Calculated properties

| crystal | space group | method | electronic density of states near the Fermi level (within about 0.2 eV) [states/eV per atom] | average electron speed at the Fermi level [10⁵ m/s] |
|---|---|---|---|---|
| platinum monogermanide | F-43m | r2SCAN+SOC | 0.415 | 9.318 |